At the DFT (LDA) level, As_P (next to 3 Ga and 6 Ta) in hexagonal TaGaP (P-62m, no. 189) (16.7% As doping) shows a near-Fermi-level density of states (DOS, window half-width ≈ 0.4 eV) of 0.484 states/eV per atom.

At the DFT (PBE) level, Ru_Ir in double perovskite Ba2CaIrO6 (1/4 substitution) (remark: not the ground state; doubtful) shows a near-Fermi-level density of states (DOS, window half-width ≈ 0.4 eV) of 0.354 states/eV per atom, a spin polarisation in the vicinity of the Fermi level of 24.91 %, a total spin magnetic moment of the cell of 10.37 Bohr magnetons and a largest local magnetic moment (spin contribution) of 1.412 Bohr magnetons.